compound  space group  case  method  remark  result
strontium and titanium co-doped AlN, hexagonal BN-like polymorph with planarity enforced, 4.17% and 4.17% of cation sites respectively  -  0 GPa, Al$_{44}$Sr$_2$Ti$_2$N$_{48}$ quasirandom supercell, single configuration  DFT (PBEsol)  not checked against measurements  a-axis lattice parameter 3.346 Å; lattice constant c 4.215 Å
the gas-phase ligand exchange TiH2Br2 + AlH3 → TiH3Br + AlH2Br  -  -  ωB97X-D3(BJ)  -  Ti–H internuclear separation for the new bond in the first-listed product 1.68 Å; Mayer bond order of the first product's new titanium–hydrogen bond 0.97; net atomic charge of Ti in the first product by Hirshfeld partitioning 0.49 e; r_Al–Br (new bond in product 2) 2.25 Å; Mayer bond order between the newly bonded Al and Br atoms in the second product 1.18; charge on the aluminum centre in the second product by Hirshfeld partitioning 0.49 e
Ir  Fm-3m  cleavage through a sheet of interstitial C in the (111) plane, 3.91 C per nm² or 1 per 4 primitive cells of the plane, neutral cell, cut between atomic planes 2.22 Å apart, with C in the crystal before cleaving  DFT (r2SCAN)  -  C Bader charge -0.65 e; minimum C-Ir distance 2.039 Å; out-of-plane expansion at the sheet 0.23 Å
gas-phase ion-pair formation e⁻ + V(NtBu)I3 → V(NtBu)I2⁺ + I⁻ + e⁻  -  -  PBE0-D3(BJ)//ωB97X-D3(BJ)  not checked against measurements  reaction threshold energy from thermochemistry at 0 K 7.36 eV
gas-phase dissociative electron attachment e⁻ + SbCl3(PMe3) → SbCl2(PMe3) + Cl⁻  -  -  B2GP-PLYP-D3(BJ)//ωB97X-D3(BJ)  not checked against measurements  reaction threshold energy from thermochemistry at 0 K -0.19 eV
Rh(acac)(cod) adsorbed on Rh(211) precovered with 5.6 CH3 per nm²  -  1.78 nm² cell, acac: acetylacetonate, cod: 1,5-cyclooctadiene  RPBE//rev-vdW-DF2  the same calculation in rev-vdW-DF2 missed its lab check on clean surfaces  E$_{ad}$ (negative = bound) 3.70 eV; ΔE$_{ads}$ relative to the clean surface (positive = weaker adsorption) 3.86 eV
beta-Si$_3$N$_4$  P6$_3$/m, no. 176  nearest-neighbor P$_{\mathrm{Si}}$–P$_{\mathrm{Si}}$ pair, net magnetization 1 μB (q = -1), 0 μB (q = -2)  HSE06 + one-dimensional multiphonon theory  it has rearranged away from the named sites; one charge is never the lowest (negative U); such values missed their lab check badly, and real capture can be far faster  electron-capture cross section of the -1 charge state at 300 K, direct multiphonon process 6.8e-19 cm²; electron-capture cross section of the -1 charge state at 150 K, direct multiphonon process 1e-19 cm²; electron-capture cross section of the -1 charge state at 450 K, direct multiphonon process 1.5e-18 cm²; electron trapping coefficient at 300 K via direct multiphonon emission, trap charge state -1 prior to capture 9.3e-12 cm³/s; thermal activation energy of σ$_n$ near 300 K, electron capture at q = -1 0.06 eV
amorphous oxide of In and Ga in the atomic ratio 1:5  -  Ga atom (bonded to 6 O; to 5 O without the defect; 2.67 Å from the defect) at interstitial H (charge -1; as a hydroxyl; nearest metals Ga at 2.3 Å, Ga at 2.7 Å, Ga at 2.7 Å, Ga at 2.7 Å and In at 2.8 Å)  DFT (r2SCAN)  not checked against measurements; a learned potential made the glass; metals trap two of the electrons, and in HSE06 such forms are almost never as stable as charge +1; includes a lasting rearrangement of the glass; without the cell's charged background, about 0.2 eV higher per unit of positive charge; with the core hole its sign may differ  Ga 1s BE shift (initial state only) vs. mean Ga BE of the defect-free film -0.36 eV; ΔE$_B$(Ga 1s, initial state) with respect to the same site in the defect-free cell -0.16 eV